DFT results

Zr replacing Ba in hexagonal Ba$_3$C (P6$_3$/mcm) (with 16.7% zirconium) was studied in RPBE, where its electronic DOS in a window of about ±0.4 eV centered on the Fermi energy equals 1.014 states/eV per atom.

Within MACE-MPA-0 (machine-learned potential), TiMoN (I41md) is found to have a ΔE$_f$ of -0.9 eV per atom.

Within DFT-PBEsol, a sheet of cadmium monoxide is found to have a workfunction of 4.4 eV.

Within DFT (LDA), a (11$\bar{2}$0)-oriented alpha-manganese monotelluride surface (P6$_3$/mmc) (6.3 Å thick) (remark: not the ground state) is found to have a calculated E$_{gap}$ of 0.0 eV. When bulk MnTe (P63/mmc) is measured, the band gap is 1.3 eV (approximate).

Within DFT-PBE, rhombohedral ordered Sn$_{0.25}$Si$_{0.25}$Ge$_{0.5}$ (R3m) is found to have a unit cell dimension a of 4.175 Å, a unit-cell parameter c of 20.54 Å, a calculated density of 4.693 g/cm³, a mean nearest-neighbour distance of 2.493 Å and a d$_{min}$ (non-H atoms only) of 2.421 Å.

a (11$\bar{2}$0)-oriented trigonal lithium hexafluorohafnate surface (P$\bar{3}$1m) (10.1 Å thick) was studied in DFT-PBE, where its IP equals 7.6 eV.

Os (Cmcm) was studied in WC, where its electronic DOS in a window of about ±0.4 eV centered on the Fermi energy equals 0.620 states/eV per atom.

Within DFT-PBEsol, monoclinic Ta$_5$NbN$_6$ (Cm) is found to have a unit cell dimension a of 10.36 Å, a lattice parameter b of 5.793 Å and a unit-cell parameter c of 5.182 Å.

a (010)-oriented orthorhombic NbW surface (Cmmm) (6.7 Å thick) was studied in DFT-PBE, where its electronic DOS in a window of about ±0.2 eV centered on the Fermi energy equals 0.976 states/eV per atom.

monoclinic In$_4$O$_3$Te$_3$ (Cm) was studied in DFT-PBEsol, where its shortest interatomic distance d$_{min}$ equals 2.087 Å.

a (11$\bar{2}$0)-oriented rhombohedral CdMnSeTe surface (R3m) (4.4 Å thick) was studied in DFT-PBE (remark: not the ground state), where its maximum local spin moment equals 4.790 Bohr magnetons.

hexagonal YSc$_3$B$_8$ (P6/mmm) was studied in LAK, where its electronic DOS in a window of about ±0.4 eV centered on the Fermi energy equals 0.264 states/eV per atom.